Computed values

r2SCAN on HSE06 geometries gives a P_Si-Ti_Hf pair in zircon-type HfSiO4 (charge 0, spin 1/2, about C2v symmetry, nucleus: Ti with 8 O at 2.08 to 2.63 Å, part of the defect and with the most spin) (remark: transition-metal guests' couplings missed their lab check; the orbital term is left out, and may be large; in a test radical the isotropic part was over 25% off the all-electron value) an axial ⁴⁷Ti hyperfine coupling b (A∥ = a + 2b) of 17.7 MHz.